Mo in Im-3m, B-H pair (interstitial B and interstitial H), 108-site supercell, 3.88 Å apart, sharing no host neighbours, B beside 6 Mo, H beside 4 Mo by PBEsol on rescaled r2SCAN geometries (remark: not checked against measurements) => binding energy Eb (positive values indicate an attractive interaction) 0.071 eV
Nb in Im-3m, H_i-N_i defect pair, 108-site supercell, 3.38 Å apart, sharing 1 host neighbour, H beside 4 Nb, N beside 6 Nb by RPBE on rescaled r2SCAN geometries (remark: not checked against measurements; the interaction reaches far, so further shells and periodic images may matter) => binding energy Eb (positive values indicate an attractive interaction) 0.009 eV
one Sc atom on free-standing monolayer 1H-TaS2 with O in place of one S of the upper face by rev-vdW-DF2 (remark: the same calculation in r2SCAN+rVV10 missed its lab check) => binding strength at the deepest site, measured from the isolated atom (positive if bound) 6.93 eV, saddle-point energy for permeation relative to the free atom -2.91 eV, relative energy of the deepest site (zero: Sc atom in its bulk) -2.81 eV, energy at the through-sheet saddle point with respect to bulk scandium 1.21 eV, energy change from an adatom on the pristine sheet to the most stable site -0.53 eV, energy of the penetration transition state referenced to the adatom on the pristine sheet 3.50 eV
single Pb adatom on a free-standing pristine 1H-MoSe2 monolayer by HSE06+rVV10 on r2SCAN+rVV10 geometries (remark: the same calculation in r2SCAN+rVV10 missed its lab check) => binding strength at the deepest site, measured from the isolated atom (positive if bound) 1.07 eV, saddle-point energy for permeation relative to the free atom 3.80 eV
Al in Fm-3m, Cu-F complex (substitutional Cu and off-center substitutional F on two Al sites), 108-site supercell, 3.36 Å apart, on lattice sites 4.88 Å apart, sharing 2 host neighbours, F beside 3 Al by PBEsol on rescaled r2SCAN geometries (remark: the same calculation in r2SCAN missed its lab check on indium's pairs in Cu and Ag; may include binding to the vacancy beside F; may not be converged with the k-mesh) => binding energy Eb (positive values indicate an attractive interaction) 0.010 eV
single Ca atom on freestanding 1T-SnS2 monolayer with two S vacancies at nearest sites on opposite faces by r2SCAN+rVV10 (remark: this method missed its lab check) => binding strength at the deepest site, measured from the isolated atom (positive if bound) 4.85 eV, relative energy of the deepest site (zero: Ca atom in its bulk) -2.62 eV, energy change from an adatom on the pristine sheet to the most stable site -0.75 eV
NiSi in Pnma, pair of substitutional platinum (replacing nickel) and interstitial hydrogen atoms, MnP type structure, 96-site supercell, 3.73 Å apart, sharing no host neighbours, H beside 3 Ni and 2 Si by PBEsol on rescaled r2SCAN geometries (remark: not checked against measurements) => binding energy Eb (positive values indicate an attractive interaction) -0.001 eV
one S atom on suspended monolayer graphene with a mono-F-terminated V6 vacancy (6 terminated rim atoms) by RPBE-D3(0) on r2SCAN+rVV10 geometries (remark: barely checked against measurements) => energy released on binding the free atom at its most stable site 1.20 eV, deepest-site energy with respect to the adsorbed atom on the undefected layer -0.59 eV
one S atom on free-standing monolayer h-BN with a six-atom hole (one ring) whose 6 rim atoms each carry one H by HSE06-D3(BJ) on r2SCAN+rVV10 geometries (remark: barely checked against measurements; a lower state that displaces an atom of the sheet isn't counted) => energy released on binding the free atom at its most stable site 1.12 eV, deepest-site energy with respect to the adsorbed atom on the undefected layer -0.34 eV
Ru in P63/mmc, Al-Ti pair (Al on Ru's site and Ti on Ru's site), 96-site supercell, 5.05 Å apart, on lattice sites 5.06 Å apart, sharing 1 host neighbour by PBEsol on rescaled r2SCAN geometries (remark: the same calculation in r2SCAN missed its lab check on indium's pairs in Cu and Ag) => binding energy Eb (positive values indicate an attractive interaction) 0.047 eV
single V atom on freestanding pristine monolayer SnS2 in the 1T phase by rev-vdW-DF2 on r2SCAN+rVV10 geometries (remark: the same calculation in r2SCAN+rVV10 missed its lab check; may not be converged; a lower state that displaces an atom of the sheet isn't counted) => binding strength at the deepest site, measured from the isolated atom (positive if bound) 5.04 eV
one Nb atom on free-standing monolayer 1T-SnS2 with one S vacancy in the upper face by HSE06+rVV10 on r2SCAN+rVV10 geometries (remark: the same calculation in r2SCAN+rVV10 missed its lab check) => binding strength at the deepest site, measured from the isolated atom (positive if bound) 8.14 eV, energy change from an adatom on the pristine sheet to the most stable site -2.77 eV